First-principles data

When Au₄Cu₄In(1 0 0) surface (space group I4/m, #87) (12.1 Å film) is calculated with DFT (PBEsol), the surface formation energy is 1.26 J/m².

When K₂AuIBr₄ (space group C2/m, #12) is calculated with DFT (PBEsol), the mean atomic volume is 34.0 Å³/atom.

When Ta2Nb2HfC5 (space group C2/m) is calculated with r2SCAN meta-GGA, the mean atomic volume is 11.4 Å³/atom.

We ran DFT (PBEsol) on InSb₃Se₆(0 1 0) surface (space group P2₁/m, #11) (6.1 Å film) and found that its theoretical bandgap is 0.23 eV.

When Sc₄Pt₂PdAg (space group R-3m, #166) is calculated with r2SCAN meta-GGA, the unit cell dimension a is 4.683 Å and the c-axis length is 22.95 Å.

When MgPt₂Al(1 1 0) surface (space group P4/mmm, #123) (10.2 Å film) is calculated with HSE12s+SOC (remark: doubtful: it includes the strain energy of another functional's geometry), the surface formation energy is 1.57 J/m².

When YSbS₃(0 1 0) surface (space group P2₁/m, #11) (10.1 Å film) is calculated with r2SCAN+SOC (remark: doubtful: it includes the strain energy of another functional's geometry), the surface formation energy is 0.44 J/m².

We ran SevenNet-0 (machine-learned potential) on PdNi₃In₆(11-20) surface (space group P3m1, #156) (4.4 Å film) and found that its surface formation energy is 0.64 J/m².

When BaAl₂S₄(1 0 0) surface (space group I422, #97) (11.5 Å film) is calculated with MACE-MPA-0 (machine-learned potential), the surface formation energy is 0.26 J/m².

We ran MS-PBEl on the (100) surface of PtSi (space group I4/mcm) (8.2 Å film) (remark: doubtful: it includes the strain energy of another functional's geometry) and found that its surface formation energy is 1.23 J/m².

When HfWPd₂Si₂ (space group Pmn2₁, #31) is calculated with DFT (PBEsol) (remark: doubtful: the cell and its end members may not have kept one structure), the mixing energy relative to WPdSi and HfPdSi in the Pnma structure is -8.696 meV per atom.

We ran HSE06 hybrid DFT on SrMoNiP₂(1 0 0) surface (space group I-4m2, #119) (7.8 Å film) and found that its theoretical bandgap is 0.00 eV.

We ran HISS+SOC on a (110) surface slab of Zr₄NS (about 8 Å thick ({100} on the underlying tetragonal axes)) and found that its theoretical bandgap is 0.00 eV.

We ran r2SCAN meta-GGA on Hf₃Zr₃GaSb₂(10-10) surface (space group P-62m, #189) (13.0 Å film) and found that its mean nearest-neighbour (NN) spacing is 2.825 Å, its z_max − z_min of the slab's atomic positions is 11.26 Å and its smallest interatomic separation is 2.675 Å.

When KCdBiCl₆ (space group P312, #149) is calculated with HSE06 hybrid DFT, the ΔEf is -1.37 eV/atom.

When FeIn₂S₄(1 0 1) surface (space group I-42m, #121) (4.9 Å film) is calculated with r2SCAN meta-GGA, the net magnetic moment μ is 0.57 Bohr magnetons per atom.

We ran DFT (PBEsol) on SrAuZn₃(1 0 0) surface (space group I4mm, #107) (8.5 Å film) and found that its surface formation energy is 0.91 J/m².

When BeHg3Se2Te2 (space group Pmm2) is calculated with WC, the theoretical occupied-unoccupied gap is 0.000 eV.

We ran optB88-vdW on Ag₆InAu (space group P4/mmm, #123) (remark: doubtful: it includes the strain energy of another functional's geometry) and found that its mixing energy relative to Ag₃In and Ag₃Au in the Pm-3m structure is -3.986 meV per atom.

When Cl substituting for O (Cl_O) (next to 1 Al, 1 Cu and 2 In) in ordered CuIn₀.₅Al₀.₅O₂ (space group P2/m, #10) (1 in 16) is calculated with r2SCAN meta-GGA (remark: doubtful), the substitution energy is 4.49 eV.

We ran r2SCAN meta-GGA on Zr₅Ta₃C₄ (space group Cm, #8) and found that its mean atomic volume is 15.9 Å³/atom.

When Sr₂Ni₃ (space group P-3m1, #164) is calculated with SG4, the N(E) within ~0.2 eV of EF is 0.899 states/eV per atom.

When ScNi₄As₂(0 0 1) surface (space group P4₂/mnm, #136) (3.7 Å film) is calculated with DFT (PBEsol), the N(E) within ~0.2 eV of EF is 0.912 states/eV per atom.

When HfTi₂Te₆ (space group P-31m, #162) is calculated with r2SCAN+rVV10 (remark: doubtful: it includes the strain energy of another functional's geometry), the ΔEf is -0.87 eV/atom.

When Zn substituting for Si (Zn_Si) in V₃Si (space group C2, #5) (1 in 8) is calculated with MACE-MPA-0 (machine-learned potential), the substitution energy is 2.25 eV.

When NaLiZnSe₂(0 1 0) surface (space group C2/m, #12) (8.1 Å film) is calculated with DFT (PBEsol), the theoretical bandgap is 1.86 eV.

When the (11-20) surface of BaMnPtO6 (space group P312) (10.2 Å film) is calculated with BLYP, the largest local magnetic moment (spin contribution) is 2.273 μB.

When Mn substituting for Ag in AgAlSiSe4 (space group I-4) (1 in 5) is calculated with r2SCAN+rVV10, the substitution energy is 0.26 eV.

We ran SCAN+rVV10 on Ta₅MoIr₆ (space group Amm2, #38) (far pair) (remark: doubtful: it includes the strain energy of another functional's geometry) and found that its binding energy Eb of the defect pair (negative for attraction) is 0.090 eV.

When L12 TaRh₃(1 1 1) surface (13.3 Å film) is calculated with DFT (PBEsol), the E_vac − EF is 5.07 eV.

We ran DFT (PBEsol) on Au₃Ag₃Al₂(10-10) surface (space group P-62m, #189) (12.5 Å film) and found that its mean nearest-neighbour (NN) spacing is 2.690 Å, its z_max − z_min of the slab's atomic positions is 10.99 Å and its smallest interatomic separation is 2.571 Å.

We ran DFT-LDA on Ge substituting for Al in Hf2RhAl3 (space group R-3m) (16.7% Ge) and found that its N(E) within ~0.4 eV of EF is 0.768 states/eV per atom.